[DFT (PBEsol)] Sn, (100)-oriented film, ~9 Å thick, outermost Sn replaced by Al: work function φ = 4.15 eV
[PET-MAD-S 1.6 (machine-learned potential)] Li2AgIn2 (space group R3m) (remark: doubtful: the cell and its end members may not have kept one structure): ΔE_mix vs. R-3m Li3In2 and R-3m Ag3In2 = -34.52 meV/atom